Calculated properties

DFT (r2SCAN) gives GaHg2NaTe4 [No. 121] a CBM effective mass of 0.06 mₑ. hybrid DFT (HSE06) predicts that Mg8SeTe7 [P3m1] has a CBM effective mass of 0.26 mₑ. DFT (LDA) predicts that Sc3Ga2N5 [No. 160] has a CBM effective mass of 0.25 mₑ. DFT (r2SCAN) gives Sc2O2S [C2/c] a CBM effective mass of 1.25 mₑ. DFT-PBEsol gives InHgCsI6 [No. 149] a CBM effective mass of 0.45 mₑ. PBEsol+D3(BJ) gives KHBrI [No. 6] a CBM effective mass of 0.36 mₑ. DFT (r2SCAN) gives BiInLi2Cl6 [No. 148] a CBM effective mass of 0.83 mₑ. optB88-vdW predicts that GaTaO4 (gallium orthotantalate) [No. 65] has a CBM effective mass of 0.61 mₑ. hybrid DFT (HSE06) predicts that InAlO3 [Pmn21] has a CBM effective mass of 0.40 mₑ. DFT (LDA) gives Zn2Ge2P3Bi [C2] a CBM effective mass of 0.05 mₑ. DFT-PBEsol gives LuAgS2 [C2] a CBM effective mass of 0.45 mₑ. DFT (r2SCAN) predicts that TlKS3 [No. 36] has a CBM effective mass of 0.40 mₑ. optB88-vdW predicts that HfSeH2 [No. 166] has a CBM effective mass of 0.49 mₑ. rVV10 gives Pb2Tl2S3 [No. 12] a CBM effective mass of 0.19 mₑ. hybrid DFT (HSE06) predicts that In3Hg2CdSb3S3 [No. 8] (remark: doubtful: the k-mesh, or the interpolation on it, may be too coarse) has a CBM effective mass of 0.08 mₑ. DFT (r2SCAN) predicts that HgPb3SeTe3 [No. 38] has a CBM effective mass of 0.23 mₑ. DFT-PBEsol predicts that LaLi2InO4 [P-3m1] has a CBM effective mass of 0.39 mₑ. SCAN predicts that SnHgPb3S5 [No. 160] (remark: doubtful) has a CBM effective mass of 0.23 mₑ. DFT (r2SCAN) gives GaIn4P3As2 [No. 44] a CBM effective mass of 0.05 mₑ. WC predicts that KBaSb [P4/nmm] has a CBM effective mass of 0.25 mₑ. rVV10 gives Mg4SbPN6 [No. 8] a CBM effective mass of 0.31 mₑ. TPSS predicts that SnGe5Se5Te [No. 156] has a CBM effective mass of 0.30 mₑ. PBEsol+D3(BJ) gives Bi2OTe2 [No. 36] a CBM effective mass of 0.19 mₑ. r2SCAN+SOC predicts that ZnCdTl2F6 [No. 123] has a CBM effective mass of 0.53 mₑ. MS1 predicts that Hg3Te2I2 [No. 199] has a CBM effective mass of 0.27 mₑ. DFT-PBEsol gives RhTiLiGe [No. 216] a CBM effective mass of 0.78 mₑ. AM05 predicts that TaAlSn2O6 [No. 148] has a CBM effective mass of 0.54 mₑ. DFT (r2SCAN) gives Li2CN2 (dilithium cyanamide) [No. 139] a CBM effective mass of 0.73 mₑ. HLE17 predicts that CaPbSe2 [R-3m] has a CBM effective mass of 0.29 mₑ. optB86b-vdW gives In2Sc3YN6 [No. 156] a CBM effective mass of 0.35 mₑ. DFT-PBEsol gives Bi5SbWO12 [No. 1] (remark: doubtful) a CBM effective mass of 0.80 mₑ. DFT (r2SCAN) gives CdLiCsS2 [No. 156] a CBM effective mass of 0.25 mₑ.